First-principles data

formula & symmetry & theory & mean linear thermal expansion at 300 K in the full quasi-harmonic approximation by r2SCAN [10⁻⁶/K] & share of the positive part of the expansion at 300 K that modes with a negative Grüneisen parameter cancel, by r2SCAN [%] \\
\hline
Th6Mn23-type Fe$_{23}$Zr$_6$ & Fm$\bar{3}$m, cubic & DFT (r2SCAN) & 9.8 & 0.00 \\